First-principles data

compound & space group & system & theory & remark & result \\
\hline
La,Sc-codoped polar orthorhombic (Pca2_1) ZrO2 with La on 6.25% and Sc on 6.25% of the cation sites and compensating vacancies on 3.12% of the O sites & - & zero external stress, one Zr28La2Sc2O62 SQS supercell, one domain, index 1 for the long axis and 3 for the polar axis, pointing along P relative to fluorite & r2SCAN+rVV10 & not checked against measurements; a more distorted form of the stress-free polar phase is lower & elastic constant C11 333 GPa; elastic constant C22 348 GPa; elastic constant C33 355 GPa; elastic constant C23 123 GPa; elastic constant C13 112 GPa; elastic constant C12 136 GPa \\
amorphous mixed oxide of indium, gallium and zinc in the atomic proportions 1:3:6 & - & Zn atom (bonded to 3 O and 1 H; to 4 O without the defect; 1.74 Å from the defect) at an O vacancy holding two H (charge 0; as two H on metals; the missing O was bonded to 4 Zn; nearest metals Zn at 1.8 Å, Zn at 2.1 Å, Zn at 2.4 Å, Zn at 2.8 Å and Ga at 3.4 Å) & r2SCAN & not checked against measurements; a learned potential made the glass; with the core hole its sign may differ & initial-state Zn 1s binding-energy shift (relative to its element's mean in the defect-free film) 0.38 eV; initial-state Zn 1s binding-energy shift (relative to the same atom without the defect) 0.32 eV \\
amorphous InGaO_x (In/Ga = 2/1) & - & In atom (bonded to 6 O; 3.07 Å from the defect) at interstitial H (charge +1; as a hydroxyl; nearest metals In at 2.5 Å, In at 2.5 Å, In at 2.6 Å, In at 2.9 Å and Ga at 3.0 Å) & r2SCAN & such values missed their lab check, which had only other elements; a learned potential made the glass & quadrupole coupling C_Q of ¹¹⁵In 168 MHz; field-gradient asymmetry η 0.26 \\
zinc-blende BN & - & C-Be pair (C(B)–Be(B)), charge 0, atom: Be with 4 N at 1.64 to 1.68 Å, part of the defect & r2SCAN & - & Bader charge of Be (ground state) 1.66 e \\
amorphous mixed oxide of indium, gallium and zinc in the atomic proportions 2:3:1 & - & Ga atom (bonded to 4 O; 3.11 Å from the defect) at interstitial H (charge -1; as H on metal; nearest metals Ga at 1.5 Å, Ga at 2.4 Å, Ga at 2.8 Å, Ga at 3.1 Å and Ga at 3.3 Å) & LAK on r2SCAN geometries & such values missed their lab check; a learned potential made the glass; usually not the lowest form at this charge; includes a lasting rearrangement of the glass & quadrupole coupling C_Q of ⁷¹Ga -19.4 MHz \\
atomic I adsorbed on Si-terminated NbSi2(10-12) precovered with 7.8 CH3 per nm² & - & 1.53 nm² cell & rev-vdW-DF2 & the surface itself rearranges; may include a further rebuilding of the surface & shortest bond from adsorbate I to surface Nb 2.83 Å \\
amorphous InGaO_x (In/Ga = 3/1) & - & Ga atom (bonded to 4 O; 3.47 Å from the defect) at interstitial H (charge +1; as a hydroxyl; nearest metals In at 2.5 Å, In at 2.7 Å, In at 2.9 Å, In at 3.2 Å and In at 3.3 Å) & r2SCAN & not checked against measurements; a learned potential made the glass; without the cell's charged background, about 0.2 eV higher per unit of positive charge; with the core hole its sign may differ & initial-state Ga 1s binding-energy shift (relative to its element's mean in the defect-free film) 0.07 eV; initial-state Ga 1s binding-energy shift (relative to the same atom without the defect) 0.02 eV \\
V_Ga + H near the SiO2/GaN interface (polar faces) & - & SiO2/GaN interface 1, gallium-polar (0001) orientation of the GaN, 3.3 Å into the GaN & HISS & one site in one model; the defect moves or rebonds away from this site; not checked against measurements & binding energy (positive if bound) relative to a free H atom (charge +3 before and after) 3.82 eV; binding energy (positive if bound) relative to a free H atom (charge +2 before and after) 3.50 eV \\
reaction Hf(N(CH3)2)3(NH)* → Hf(HN(CH3)2)(N(CH3)2)2N* on Hf/N-terminated HfN(100) & - & - & harmonic transition-state theory on RPBE//rev-vdW-DF2 & - & log10 of the forward rate constant in s⁻¹ (200 °C) -6.4; log10 of the forward rate constant in s⁻¹ (300 °C) -3.2; log10 of the forward rate constant in s⁻¹ (400 °C) -1.0; log10 of the backward rate constant in s⁻¹ (300 °C) 5.4 \\
Ge & Fd-3m & interstitial hydrogen atom at a 90° Shockley partial dislocation, Burgers vector 1/6⟨112⟩, line along ⟨110⟩, glide plane (111), core structure: glide set, with the single-period reconstruction, one defect per 16.1 Å of line & r2SCAN & this method missed its lab check in Si; the clean core has a lower form, which was corrected for & binding energy to the dislocation (positive if they attract, Fermi level at mid-gap, charge -1 at the core and +1 in the bulk) 0.96 eV; binding energy to the dislocation (positive if they attract, charge -1) 1.20 eV \\
HfZrO4 & Pc & N-Al pair (N(O)–Al(Zr)), polar orthorhombic phase, Hf and Zr in alternate (001) planes, charge +1, spin 1/2, on the O site with 1 Hf and 2 Zr at a mean 2.11 Å, about C1 symmetry, nucleus: Hf with 6 O at 2.03 to 2.20 Å and 1 N at 2.34 Å, 2.34 Å from the atom with the most spin & HSE06 & - & net spin on the atom (in its Voronoi cell) -0.008 electrons; net p spin on the atom (in its PAW sphere) -0.001 electrons; net d spin on the atom (in its PAW sphere) -0.008 electrons \\
gaseous MoCl4(OiPr) & - & name: tetrachloro(isopropoxo)molybdenum & binary-encounter-Bethe (BEB) theory on G0W0 levels//ωB97X-D3(BJ) & not checked against measurements & electron-impact ionization rate coefficient (Maxwellian electrons, kT = 2 eV) 6.1e-16 m³/s; electron-impact ionization rate coefficient (Maxwellian electrons, kT = 3 eV) 5.5e-15 m³/s; electron-impact ionization rate coefficient (Maxwellian electrons, kT = 5 eV) 3.8e-14 m³/s; electron-impact ionization rate coefficient (Maxwellian electrons, kT = 10 eV) 2e-13 m³/s \\